{"compound": "Hf3Si2 contact on Si(111), with segregated Ca", "method": "DFT (r2SCAN)", "energy per unit interface area [J m⁻²]": 0.75}
{"compound": "ScSi contact on Si(001), with segregated Al", "method": "DFT (r2SCAN)", "energy per unit interface area [J m⁻²]": 1.01}
{"compound": "C49-TiSi2 contact on CdS(0001)", "method": "DFT (r2SCAN)", "energy per unit interface area [J m⁻²]": -0.30}
{"compound": "PtGe contact on ZnO(0001)", "method": "DFT (r2SCAN)", "energy per unit interface area [J m⁻²]": 1.21}
{"compound": "Pt2Ga3 contact on 6H-SiC(0001)", "method": "DFT (r2SCAN)", "energy per unit interface area [J m⁻²]": 1.41}
{"compound": "ScSi contact on AlN(10-10)", "method": "DFT (r2SCAN)", "energy per unit interface area [J m⁻²]": 1.39}
{"compound": "Sr5Si3 on Si(001), with segregated Ga", "method": "DFT (r2SCAN)", "energy per unit interface area [J m⁻²]": 0.14}
{"compound": "TiP on AlN(0001)", "method": "DFT (r2SCAN)", "energy per unit interface area [J m⁻²]": 2.15}